Calculated properties

| Compound | System | Functional | Lowest optical phonon wavenumber at Γ [cm-1] |
|---|---|---|---|
| solid Ag2(thd)2(PEt3)2 | molecular crystal, space group P-1, 2 formula units per primitive cell | rev-vdW-DF2 | 17 |